Simulation summary

Crystal  Space group  Method  Result
tetragonal YPd₂Sn₂  I4/mmm, no. 139  DFT-r2SCAN  intraband plasma frequency 5.33 eV; rms electron group velocity at E_F 6.85 ×10⁵ m/s; product of resistivity and mean free path 13.0 ×10⁻¹⁶ Ω m²; minimum plasma energy ħω_p 4.81 eV; max. plasma freq. 6.24 eV; electrical resistivity times electron mean free path (ρ·λ) for transport along the best axis 9.69 ×10⁻¹⁶ Ω m²
tetragonal Ba₂Ag₄GaSn₃  P4̄m2, no. 115  DFT-r2SCAN  intraband plasma frequency 4.65 eV; rms electron group velocity at E_F 6.78 ×10⁵ m/s; product of resistivity and mean free path 15.9 ×10⁻¹⁶ Ω m²; minimum plasma energy ħω_p 3.88 eV; max. plasma freq. 5.00 eV; electrical resistivity times electron mean free path (ρ·λ) for transport along the best axis 13.7 ×10⁻¹⁶ Ω m²
tetragonal SrLa₂Zn₃  P4/mmm, no. 123  DFT-r2SCAN  intraband plasma frequency 3.38 eV; rms electron group velocity at E_F 4.20 ×10⁵ m/s; product of resistivity and mean free path 19.6 ×10⁻¹⁶ Ω m²; minimum plasma energy ħω_p 2.90 eV; max. plasma freq. 3.59 eV; electrical resistivity times electron mean free path (ρ·λ) for transport along the best axis 17.2 ×10⁻¹⁶ Ω m²
orthorhombic Cu₃AuGe  Cmcm, no. 63  DFT-r2SCAN  intraband plasma frequency 6.34 eV; rms electron group velocity at E_F 8.85 ×10⁵ m/s; product of resistivity and mean free path 11.2 ×10⁻¹⁶ Ω m²; minimum plasma energy ħω_p 6.00 eV; max. plasma freq. 6.52 eV; electrical resistivity times electron mean free path (ρ·λ) for transport along the best axis 10.6 ×10⁻¹⁶ Ω m²
orthorhombic CaZn₂AlSi  Imm2, no. 44  DFT-r2SCAN  intraband plasma frequency 4.84 eV; rms electron group velocity at E_F 8.97 ×10⁵ m/s; product of resistivity and mean free path 20.1 ×10⁻¹⁶ Ω m²; minimum plasma energy ħω_p 2.92 eV; max. plasma freq. 5.64 eV; electrical resistivity times electron mean free path (ρ·λ) for transport along the best axis 15.1 ×10⁻¹⁶ Ω m²
Ca8Au2Zn  Cm  DFT-r2SCAN  intraband plasma frequency 2.24 eV; rms electron group velocity at E_F 3.06 ×10⁵ m/s; product of resistivity and mean free path 32.5 ×10⁻¹⁶ Ω m²; minimum plasma energy ħω_p 1.95 eV; max. plasma freq. 2.50 eV; electrical resistivity times electron mean free path (ρ·λ) for transport along the best axis 27.7 ×10⁻¹⁶ Ω m²
orthorhombic SrYGa₃  Cmcm, no. 63  DFT-r2SCAN  intraband plasma frequency 3.14 eV; rms electron group velocity at E_F 4.75 ×10⁵ m/s; product of resistivity and mean free path 25.3 ×10⁻¹⁶ Ω m²; minimum plasma energy ħω_p 1.67 eV; max. plasma freq. 3.82 eV; electrical resistivity times electron mean free path (ρ·λ) for transport along the best axis 17.8 ×10⁻¹⁶ Ω m²
cubic Ti₂C  -  DFT-r2SCAN  intraband plasma frequency 2.59 eV; rms electron group velocity at E_F 3.00 ×10⁵ m/s; product of resistivity and mean free path 25.3 ×10⁻¹⁶ Ω m²
TaW5Mo2  Pbam  DFT-r2SCAN  intraband plasma frequency 6.41 eV; rms electron group velocity at E_F 8.18 ×10⁵ m/s; product of resistivity and mean free path 10.6 ×10⁻¹⁶ Ω m²; minimum plasma energy ħω_p 6.27 eV; max. plasma freq. 6.51 eV; electrical resistivity times electron mean free path (ρ·λ) for transport along the best axis 10.4 ×10⁻¹⁶ Ω m²
orthorhombic La₅SbS₄  Immm, no. 71  r2SCAN+rVV10  intraband plasma frequency 4.27 eV; rms electron group velocity at E_F 6.07 ×10⁵ m/s; product of resistivity and mean free path 17.0 ×10⁻¹⁶ Ω m²; minimum plasma energy ħω_p 3.46 eV; max. plasma freq. 4.87 eV; electrical resistivity times electron mean free path (ρ·λ) for transport along the best axis 13.9 ×10⁻¹⁶ Ω m²
orthorhombic Ba₂TlIn  Amm2, no. 38  DFT-r2SCAN  intraband plasma frequency 2.00 eV; rms electron group velocity at E_F 4.90 ×10⁵ m/s; product of resistivity and mean free path 65.9 ×10⁻¹⁶ Ω m²; minimum plasma energy ħω_p 1.92 eV; max. plasma freq. 2.05 eV; electrical resistivity times electron mean free path (ρ·λ) for transport along the best axis 64.8 ×10⁻¹⁶ Ω m²
trigonal CaYCu₂Si₂  P3̄m1, no. 164  DFT-r2SCAN  intraband plasma frequency 3.86 eV; rms electron group velocity at E_F 6.75 ×10⁵ m/s; product of resistivity and mean free path 23.4 ×10⁻¹⁶ Ω m²; minimum plasma energy ħω_p 0.66 eV; max. plasma freq. 4.70 eV; electrical resistivity times electron mean free path (ρ·λ) for transport along the best axis 15.7 ×10⁻¹⁶ Ω m²